At the DD-PBE0 on HSE06 geometries level, a molybdenum interstitial defect in gallium mononitride (charge +1, spin 1/2, about C3v symmetry, nucleus: Ga with 4 N at 1.92 to 1.95 Å, 4.13 Å from the atom with the most spin, mean of 3 alike) shows a quadrupole coupling eQVzz/h of ⁶⁹Ga of 4.85 MHz and a net spin on the atom (in its Voronoi cell) of 0.001 electrons.
At the r²SCAN on HSE06 geometries level, a zirconium–zinc defect pair (Zr(Ga)–Zn(Ga)) in monoclinic gallia (charge +1, spin 1/2, on the Ga site with 4 O at a mean 1.84 Å and the Ga site with 6 O at a mean 2.00 Å, about C1 symmetry, nucleus: Ga with 6 O at 1.92 to 2.06 Å, 2.02 Å from the atom with the most spin) (remark: the sign means little, as η is near 1) shows a quadrupole coupling eQVzz/h of ⁶⁹Ga of -9.03 MHz.